Calculations on orthorhombic VW3O8 (Imm2) with GGA-PBEsol yield a density of electronic states g(E) within roughly 0.4 eV on either side of the Fermi level of 0.339 states/eV per atom.